Q: What does rev-vdW-DF2 give for Mo(C6H6)2* → Mo(C6H6)* + C6H6* on Mo(110) precovered with 11.4 O atoms/nm² (slab cell with a surface area of 1.75 nm²) (remark: this method missed its lab check on clean surfaces' barriers; includes a transfer of charge that depends on the cell, and is probably overstated; the layer has a lower arrangement that the search missed; the path may rise further; only an estimate, as no saddle converged)?
A: The activation energy from the adsorbed reactant is 0.65 eV.